When a C atom (bonded to 2 H and 2 C; one of 4 alike) of intact adsorbed HexSH on adsorbate-free Cu(111) (coverage 0.67 per nm²) is calculated with RPBE ΔSCF on r2SCAN+rVV10 geometries (remark: its lab check passed, but had no case like this), the EB(C 1s) (EF = 0, calibrated to one experimental line) is 284.58 eV.
When a C atom (bonded to 3 H and N; one of 2 alike) of intact adsorbed HNMe2 on a-Si₃N₄ terminated by F (4.3 nm⁻²) and NH (4.3 nm⁻²) (coverage 0.86 per nm²) is calculated with PBEsol ΔSCF on r2SCAN+rVV10 geometries (remark: its lab check passed, but had no case like this; one small patch, and a learned potential made the glass; the surface is metastable, as it has a lower form), the C 1s binding energy (referenced to the vacuum level of the adsorbate-free surface, calibrated to one measured line) is 291.45 eV.
We ran r2SCAN ΔSCF on r2SCAN+rVV10 geometries on a C atom (in C7H12NOZr; bonded to H, 2 C and Zr; one of 5 alike) of the adsorbed product of the step O-Zr(C5H5)(NMe2)2* + H2O → O-Zr(C5H5)(NMe2)(OH)* + HNMe2 (earlier: ZrCp(NMe2)3 binds at O-H and loses NMe2 as HNMe2) on amorphous Ta₂O₅ with a surface OH density of 4.7 nm⁻² (coverage 0.79 per nm²) (remark: its lab check passed, but had no case like this; one small patch, and a learned potential made the glass; the surface is metastable, as it has a lower form; the product may have lower forms) and found that its C 1s binding energy (referenced to the vacuum level of the adsorbate-free surface, calibrated to one measured line) is 289.75 eV.
We ran PBEsol ΔSCF on r2SCAN+rVV10 geometries on a surface C atom (bonded to 3 H, and to S of the adsorbate; 0.8 Å below the adsorbate-free surface's top heavy atom) beside reacted SO2 (turned into CH3O2S (with CH3 from the slab, on Si)) on (101) face of alpha-cristobalite SiO₂ with 2.4 O-bound trimethylsilyl groups and 2.4 OH groups per square nanometre (coverage 0.61 per nm²) (remark: its lab check passed, but had no case like this; one of several forms of this termination; other products may be lower) and found that its C 1s binding energy (referenced to the vacuum level of the adsorbate-free surface, calibrated to one measured line) is 289.63 eV.
When a C atom (bonded to 2 C and F) of intact adsorbed hexafluorobutadiene on hydroxylated monoclinic ZrO2(-111), with 4.5 bridging OH per nm² (coverage 0.75 per nm²) is calculated with r2SCAN ΔSCF on r2SCAN+rVV10 geometries (remark: its lab check passed, but had no case like this), the C 1s binding energy (referenced to the vacuum level of the adsorbate-free surface, calibrated to one measured line) is 291.78 eV.
When a C atom (in C4H13N2Si; bonded to 3 H and N; C-N 1.49 Å; one of 2 alike) of reacted SiH(NMe2)3 (split into C4H13N2Si (on Ga and N) and C2H6N (on Ga)) on clean GaN(101̄0) (coverage 1.01 per nm²) is calculated with HSE06 ΔSCF on r2SCAN+rVV10 geometries (remark: its lab check passed, but had no case like this; other products may be lower), the C 1s binding energy (referenced to the vacuum level of the adsorbate-free surface, calibrated to one measured line) is 291.05 eV.
When a C atom (in CH3; bonded to 3 H, and to Zn of the surface) of the adsorbed product of the step AlMe2(OiPr) → AlMe(OiPr)* + Me* on bare wurtzite ZnO(101̄0) surface (coverage 0.75 per nm²) is calculated with PBEsol ΔSCF on r2SCAN+rVV10 geometries (remark: its lab check passed, but had no case like this; the product may have lower forms), the C 1s binding energy (referenced to the vacuum level of the adsorbate-free surface, calibrated to one measured line) is 288.00 eV.
When a C atom (bonded to N and 2 C) of intact adsorbed benzotriazole on adsorbate-free Co(0001) (coverage 1.19 per nm²) is calculated with RPBE ΔSCF on r2SCAN+rVV10 geometries (remark: its lab check passed, but had no case like this), the EB(C 1s) (EF = 0, calibrated to one experimental line) is 285.77 eV.